First-principles data

When SnAuPdRh [Pmmm] is calculated with DFT-r2SCAN, the resistivity × MFP, worst axis is 32.8 ×10⁻¹⁶ Ω m².
We ran DFT-r2SCAN on IrRu5Hf6 [Immm] and found that its resistivity × MFP, worst axis is 21.0 ×10⁻¹⁶ Ω m².